When P63/mmc V2AlC (0001) on a P42/nmc ZrO2 (001) substrate is calculated with r2SCAN+rVV10 with HSE06 band edges (remark: this method failed a lab check: a barrier's change between two metals on one substrate), the barrier height ΦBn is 0.839 eV and the barrier height ΦBp is 4.85 eV.